Computed values

According to a learned potential, at 300 K with vibrations, on a structure that the potential relaxed and DFT didn't, the Li-Ir-Pt-Ga compound Li11Ir7Pt4Ga22 (C2/m) has a V(300 K) from an ML potential including phonons of 13.97 Å³ per atom.